Computed values

With r2SCAN ΔSCF on r2SCAN+rVV10 geometries, we obtain for an O atom (bonded to C and Hf, and to Cu of the surface; one of 2 alike) of intact adsorbed Hf(OtBu)4 on clean (111) surface of copper (coverage 0.67 × 10¹⁴ cm⁻²) (remark: not checked against measurements) a core-level O 1s binding-energy shift (relative to O bonded to C and Hf in gaseous Hf(OtBu)4, after adding the adsorbate-free surface's work function) of -0.70 eV, an initial-state part of the O 1s shift (relative to O bonded to C and Hf in gaseous Hf(OtBu)4, after adding the adsorbate-free surface's work function) of 1.48 eV and a final-state (screening) part of the O 1s shift (relative to O bonded to C and Hf in gaseous Hf(OtBu)4, after adding the adsorbate-free surface's work function) of -2.18 eV.
With HSE06 ΔSCF on r2SCAN geometries, we obtain for the O atom (of those within 4 Å) whose 1s level changes most at an O vacancy (charge 0) in amorphous ternary oxide containing indium and zinc in a mole ratio of 5 to 1 (remark: not checked against measurements; a learned potential made the glass; most sites may ionize in a larger cell; some sites aren't minima in HSE06; some sites include a lasting rearrangement of the glass) an O 1s XPS binding energy shift from the oxygen average of the defect-free film, mean of the 8 sites coordinated to 3 In and 1 Zn of 0.28 eV and an avg. ΔBE(O 1s) (4 sites bonded to 4 In, vs. mean O BE of the defect-free film) of 0.19 eV.
With r2SCAN ΔSCF, we obtain for Zr on Y's site next to Zr on Y's site in cubic Y2O3 (Ia-3) (charge 0, on the Y site with 6 O at 2.25 to 2.33 Å, atom: O with 2 Zr at 2.15 Å and 2 Y at 2.26 to 2.33 Å, 2.2 Å from the defect) (remark: such values missed their lab check) an O 1s binding energy shift with respect to the pristine bulk of 0.37 eV, an initial-state O 1s binding-energy shift with respect to the pristine crystal of 0.52 eV and a final-state relaxation contribution to the O 1s BE shift from the perfect-lattice value of -0.15 eV.
Calculations on a complex of a scandium substitutional on hafnium and a carbon substitutional on oxygen in monoclinic hafnium(IV) oxide (charge +3, on the O site with 3 Hf at 2.04 to 2.14 Å, atom: O with 1 C at 1.36 Å, 1 Sc at 2.31 Å and 2 Hf at 2.31 to 2.33 Å, 1.4 Å from the defect) with HSE06 ΔSCF on r2SCAN geometries (remark: such values missed their lab check) yield an O 1s core-level shift relative to the same site in the perfect crystal of 3.40 eV and a ΔEB(O 1s) relative to the perfect-crystal O site average of 3.14 eV.